Calculated properties

[DFT-r2SCAN] Cu₈PdSc₃ (space group R-3m): average volume per atom = 14 Å3/atom
[DFT-HSE06] Mg₂Cu₃SbO₆ (space group R-3c): average volume per atom = 12 Å3/atom
[DFT-r2SCAN] MgCa₃Se₄ (space group P4/mmm): average volume per atom = 25 Å3/atom
[HSE06+D3] Ga₂Mg₂SeS₄ (space group P-3m1): average volume per atom = 20 Å3/atom